Within RPBE at r2SCAN's lattice, a phosphorus substitutional on silicon neighboring an interstitial hydrogen atom in 4H-carborundum (4H polytype, charge 0, Cs symmetry, local vibrational mode: the 3rd highest of 5) is found to have a harmonic wavenumber of 1334 cm^-1.
Within ωB97X-D3(BJ), gaseous SiOI2⁺ (doublet, cation of: diiodooxosilicon) is found to have an ω_1 (harmonic, 6 modes in ascending order) of 89 cm^-1, an ω_2 (harmonic, 6 modes in ascending order) of 109 cm^-1, an ω_3 (harmonic, 6 modes in ascending order) of 204 cm^-1, an ω_4 (harmonic, 6 modes in ascending order) of 288 cm^-1, an ω_5 (harmonic, 6 modes in ascending order) of 564 cm^-1 and an ω_6 (harmonic, 6 modes in ascending order) of 945 cm^-1.
The band of the Ge-H stretch of GeH bonded to three Ge (4 modes per cell) at the reacting site after the step Ge-H* + Hf(NEtMe)4 → Ge-Hf(NEtMe)3* + HNEtMe on H-terminated Ge(100)-(2×1) (one H per dimer atom) (1.3 nm² cell) was studied in r2SCAN+rVV10 (remark: the product may have lower forms), where its ω$_{harm}$ (intensity-weighted mean) equals 2040 cm^-1, its anharmonic wavenumber ν̃_anh (Morse approximation) equals 1958 cm^-1 and its harmonic frequency with H replaced by D equals 1452 cm^-1.
Within r2SCAN meta-GGA, a carbon substitutional on oxygen neighboring a magnesium substitutional on silicon in alpha-quartz silicon(IV) oxide in P3$_{2}$21 (charge +1, C1 symmetry, local vibrational mode: the only one, mainly a stretch of O-C) (remark: its lab check passed, but had no case like this; may lie within the host's longitudinal optical band) is found to have a harmonic wavenumber of 1268 cm^-1, a harmonic vibrational frequency (72-site supercell, single k-point) of 1288 cm^-1, a harmonic LVM frequency (defect carbon as ¹³C instead of ¹²C) of 1249 cm^-1 and a harmonic wavenumber after ¹⁶O → ¹⁸O isotopic substitution of one oxygen atom 1.35 Å from the defect's carbon of 1245 cm^-1.
An interstitial hydrogen atom neighboring an interstitial hydrogen atom in monoclinic zirconium(IV) oxide in P2$_{1}$/c (charge 0, C1 symmetry, local vibrational mode: the 2nd highest of 4, a rattling of H2 mixed with its rotation, which is far from harmonic) was studied in r2SCAN meta-GGA, where its harmonic wavenumber equals 1219 cm^-1 and its harmonic frequency with both H atoms of the defect replaced by D equals 871 cm^-1.
The band of the bend of OH bonded to two Al (the 3rd highest in wavenumber of 6 such; one mode per cell) on amorphous Al$_{2}$O$_{3}$ surface model (OH coverage = 7.2 nm⁻²) (1.1 nm² cell) was studied in rev-vdW-DF2 (remark: such values missed their lab check in r2SCAN+rVV10; one small patch, and a learned potential made the glass), where its harmonic wavenumber equals 973 cm^-1.
The band of the scissor of BH2 bonded to Si (one mode per cell) at the reacting site after the step BH3(g) → BH2* + H* (at two bonded surface atoms (bare Si and bare Si)) on Si(110) surface with all other sites capped by H (1.3 nm² cell) was studied in DFT (PBEsol) (remark: the product may have lower forms), where its harmonic wavenumber equals 1042 cm^-1.
Within DFT (PBEsol), the band of the umbrella of CH3 bonded to N (mixed with the antisymmetric deformation of CH3 bonded to N; antisymmetric deformation of CH3 bonded to Si; the higher in wavenumber of 2 such; one mode per cell) at the reacting site after the step SiMe3(NMe2) → SiMe3* + NMe2* on bare AlN(10-10) (0.9 nm² cell) (remark: the product may have lower forms) is found to have a harmonic wavenumber of 1382 cm^-1.
Within r2SCAN meta-GGA, an oxygen substitutional on nitrogen in alpha-gallium mononitride (charge +1, C3v symmetry, local vibrational mode: the 2nd highest of 2, in a phonon gap) (remark: its lab check passed, but had no case like this) is found to have a harmonic wavenumber of 428 cm^-1 and a harmonic vibrational frequency with ¹⁸O substituted for ¹⁶O at the defect O atom of 408 cm^-1.
Within ωB97X-D3(BJ), gaseous Au(N2)⁺ (singlet, rearranged, cation of: (dinitrogen)gold) is found to have an ω_1 (harmonic, 4 modes in ascending order) of 204 cm^-1, an ω_2 (harmonic, 4 modes in ascending order) of 205 cm^-1, an ω_3 (harmonic, 4 modes in ascending order) of 260 cm^-1 and an ω_4 (harmonic, 4 modes in ascending order) of 2509 cm^-1.
A silicon substitutional on hafnium neighboring an interstitial copper atom in monoclinic hafnium(IV) oxide in P2$_{1}$/c (charge -1, C1 symmetry, local vibrational mode: the highest of 2, mainly a stretch of O-Si) was studied in PBEsol at r2SCAN's lattice (remark: its lab check passed, but had no case like this; may lie within the host's longitudinal optical band), where its harmonic wavenumber equals 828 cm^-1.
A phosphorus substitutional on silicon neighboring an interstitial hydrogen atom in beta-trisilicon tetranitride (charge 0, Cs symmetry, local vibrational mode: the highest of 3, mainly a stretch of N-H) was studied in RPBE at r2SCAN's lattice, where its harmonic wavenumber equals 3576 cm^-1.